Computed values

Within DFT-PBEsol, the (0001) face of LuOF (lutetium oxyfluoride) (R-3m, No. 166) (6.2 Å film) is found to have a surface energy per unit area of 1.1 J/m2.
The (010) surface of Cd2ZnTe3 (Imm2) (6.7 Å film) was studied in PET-OMAD-S (machine-learned potential), where its surface energy per unit area equals 0.3 J/m2.
Within DFT-PBE, the (010) face of ordered Hf₀.₅Zr₀.₅Si₂ (Amm2, No. 38) (7.4 Å film) is found to have a surface energy per unit area of 1.9 J/m2.
The (110) face of MoReS₂Te₂ (Imm2, No. 44) (10.0 Å film) was studied in PET-OMAD-S (machine-learned potential), where its surface energy per unit area equals 0.6 J/m2.
Within DFT-PBE, the (010) face of SnPbSTe (Cm, No. 8) (8.8 Å film) is found to have a surface energy per unit area of 0.2 J/m2.
The (100) face of ordered Hf₀.₅Ti₀.₅O₂ (I-4m2, No. 119) (5.9 Å film) was studied in MACE-MPA-0 (machine-learned potential), where its surface energy per unit area equals 0.8 J/m2.
The (11-20) face of ordered AlP₀.₅As₀.₂₅Sb₀.₂₅ (R3m, No. 160) (6.1 Å film) was studied in PET-MAD-S 1.6 (machine-learned potential), where its surface energy per unit area equals 0.8 J/m2.
The (110) face of TiVC₂ (P4/mmm, No. 123) (12.6 Å film) was studied in DFT-PBEsol, where its surface energy per unit area equals 1.6 J/m2.
Within PET-OMat-S (machine-learned potential), the (100) face of ordered Ga₀.₈Al₀.₂Sb (Imm2, No. 44) (8.8 Å film) is found to have a surface energy per unit area of 0.5 J/m2.
Within DFT (r2SCAN), the (110) face of Heusler VMn₂Al (6.1 Å film) (remark: doubtful: it includes the strain energy of another functional's geometry) is found to have a surface energy per unit area of 2.0 J/m2.
Within AM05, the (11-20) face of ordered Hf₀.₅Zr₀.₅ (P-6m2, No. 187) (7.9 Å film) is found to have a surface energy per unit area of 2.1 J/m2.
Within EAM (force field), the (100) face of PtPd (C2/m, No. 12) (9.1 Å film) is found to have a surface energy per unit area of 1.9 J/m2.
The (11-20) face of InCu₂Sb (P-6m2, No. 187) (12.6 Å film) was studied in r2SCAN+rVV10, where its surface energy per unit area equals 1.1 J/m2.
The (001) face of ordered W₀.₅Mo₀.₅ (Pmmm, No. 47) (6.7 Å film) was studied in DFT-PBE (remark: doubtful: it includes the strain energy of another functional's geometry), where its surface energy per unit area equals 3.1 J/m2.
Within DFT (LDA), the (010) face of ordered W₀.₅Mo₀.₅Si₂ (Pmmn, No. 59) (15.7 Å film) (remark: doubtful: it includes the strain energy of another functional's geometry) is found to have a surface energy per unit area of 2.7 J/m2.
Within DFT-PBE, the (10-11) face of Cu₂Al₃ (R-3m, No. 166) (9.8 Å film) is found to have a surface energy per unit area of 1.0 J/m2.
The (110) surface of VMn (Pm-3m) (8.1 Å film) was studied in DFT-PBEsol (remark: doubtful: it includes the strain energy of another functional's geometry), where its surface energy per unit area equals 3.4 J/m2.
Within DFT-PBE, the (100) face of Pt2Mo-type VNi₂ (6.3 Å film) is found to have a surface energy per unit area of 2.6 J/m2.
The (100) face of AgAl₅ (C2/m, No. 12) (21.0 Å film) was studied in WC (remark: doubtful: it includes the strain energy of another functional's geometry), where its surface energy per unit area equals 0.9 J/m2.
The (10-10) surface of Zr2CN (R-3m) (3.8 Å film) was studied in DFT (r2SCAN) (remark: doubtful: it includes the strain energy of another functional's geometry), where its surface energy per unit area equals 2.7 J/m2.
Within DFT-PBEsol, the (010) face of Sc₄AlGaN₆ (C2/m, No. 12) (13.8 Å film) is found to have a surface energy per unit area of 2.7 J/m2.
The (10-10) face of wurtzite lithium chloride (13.6 Å film) was studied in DFT (LDA) (remark: doubtful: it includes the strain energy of another functional's geometry), where its surface energy per unit area equals 0.3 J/m2.
Within MACE-MPA-0 (machine-learned potential), the (001) surface of CuP2 (P21/c) (13.9 Å film) is found to have a surface energy per unit area of 0.9 J/m2.
The (001) face of NbS₂ (niobium disulfide) (P4₂/mnm, No. 136) (8.2 Å film) was studied in vdW-DF-C09 (remark: doubtful: it includes the strain energy of another functional's geometry), where its surface energy per unit area equals 1.1 J/m2.
Within PET-OMat-S (machine-learned potential), the (11-20) surface of Cd2SSe (R-3m) (8.0 Å film) is found to have a surface energy per unit area of 0.4 J/m2.
The (11-20) face of Ba₂CaF₆ (P-3m1, No. 164) (6.3 Å film) was studied in PET-MAD-S 1.6 (machine-learned potential), where its surface energy per unit area equals 0.5 J/m2.
The (11-20) face of ordered Ga₀.₂₅Al₀.₇₅P₀.₇₅As₀.₂₅ (R3m, No. 160) (7.8 Å film) was studied in PET-MAD-S 1.6+D3(BJ) (machine-learned potential), where its surface energy per unit area equals 1.1 J/m2.
The (11-20) face of NaAuSe (P6₃/mmc, No. 194) (8.8 Å film) was studied in PET-OMAD-S (machine-learned potential), where its surface energy per unit area equals 0.1 J/m2.
Within PBE+D3(BJ), the (110) face of zincblende gallium arsenide (F-43m, No. 216) (18.3 Å film) (remark: doubtful: it includes the strain energy of another functional's geometry) is found to have a surface energy per unit area of 0.8 J/m2. Experimentally, it has a surface energy of 0.86 J/m² (zinc-blende, (110) face).
The (100) face of TiGeO₄ (Cmmm, No. 65) (12.8 Å film) was studied in DFT-PBEsol, where its surface energy per unit area equals 0.6 J/m2.
Within DFT (r2SCAN), the (010) face of WCrSi₄ (C2/m, No. 12) (9.4 Å film) (remark: doubtful) is found to have a surface energy per unit area of 2.9 J/m2.
The (010) face of MnWSi₂ (Amm2, No. 38) (9.0 Å film) was studied in DFT-PBEsol (remark: doubtful), where its surface energy per unit area equals 2.9 J/m2.